Calculated properties

Compound	Case	Method	Remark	Result
Ru(chd)(CO)3 adsorbed on Ru(0001) precovered with 1.3 chd per nm²	1.59 nm² cell, chd: 1,3-cyclohexadiene	rev-vdW-DF2	the search may have missed a lower arrangement of the layer	q_ads (Bader) -1.64 e; adsorption-induced work function shift Δφ -0.19 eV; highest-frequency harmonic mode of the adsorbate 3096 cm-1
SiF4/Si(100)-(2×1)-F (one F bonded to each dimer atom)	coverage 0.85 per nm², intact	r2SCAN+rVV10	-	adsorbate net charge from Bader analysis -0.01 e; VL shift upon adsorption -0.01 eV
MoF5 on B/Mo(110) at an B precoverage of 23.2 atoms/nm²	1.12 nm² cell	rev-vdW-DF2	a ligand has nearly left the adsorbed molecule	q_ads (Bader) -1.02 e; adsorption-induced work function shift Δφ 0.65 eV; highest-frequency harmonic mode of the adsorbate 652 cm-1
SiH3 on Cl/Rh(111) at an Cl precoverage of 6.0 atoms/nm²	1.01 nm² cell	rev-vdW-DF2	a bond is so stretched that an adsorbate may be little more than its pieces; an adsorbed state may be short-lived	q_ads (Bader) 0.95 e; adsorption-induced work function shift Δφ -0.02 eV; highest-frequency harmonic mode of the adsorbate 2173 cm-1
Mo2N(001) slab (β phase, Mo/N termination) with Mo(NH2)(HF)F adsorbed	-	rev-vdW-DF2	-	q_ads (Bader) -0.48 e; adsorption-induced work function change at a coverage of one adsorbate per 1.08 nm² -0.08 eV; highest-frequency harmonic mode of the adsorbate 3399 cm-1
ClF on α-cristobalite SiO2(101) with 4.9 single silanols per nm²	coverage 0.61 per nm², intact	r2SCAN+rVV10	-	adsorbate net charge from Bader analysis -0.11 e; VL shift upon adsorption 0.11 eV
CHC adsorbed on Ir(111) precovered with 3.9 O per nm²	1.03 nm² cell	rev-vdW-DF2	-	q_ads (Bader) -0.40 e; adsorption-induced work function shift Δφ -0.35 eV; highest-frequency harmonic mode of the adsorbate 3146 cm-1
Ti(OiPr)4 adsorbed on fluorinated α-Al2O3(0001), with 15.3 bridging F per nm²	coverage 0.73 per nm², intact	r2SCAN+rVV10	-	adsorbate net charge from Bader analysis 0.04 e; VL shift upon adsorption -0.39 eV
MgCp2 adsorbed on bare Cu(111)	coverage 1.14 per nm², intact	r2SCAN+rVV10	partly dissociated, with a bond stretched by over 18%; at best metastable, as a reacted form is lower in r2SCAN+rVV10	adsorbate net charge from Bader analysis 0.35 e; ΔWF on adsorption -0.77 eV
AlMe3 adsorbed on bare TiN(111), ending in Ti	coverage 1.08 per nm², intact	r2SCAN+rVV10	the program warned about an electronic state; the slab's magnetism is unchecked; the slab's magnetism is probably much exaggerated; at best metastable, as a reacted form is lower in r2SCAN+rVV10	adsorbate net charge from Bader analysis -2.05 e; ΔWF on adsorption -0.46 eV; adsorbate magnetic moment, Hirshfeld spin analysis, magnitude 0.14 Bohr magnetons
RuCp2 adsorbed on Al-terminated RuAl(100) precovered with 14.9 Al per nm²	1.61 nm² cell	rev-vdW-DF2	the layer is metastable	q_ads (Bader) -0.84 e; adsorption-induced work function shift Δφ -0.58 eV; highest-frequency harmonic mode of the adsorbate 3159 cm-1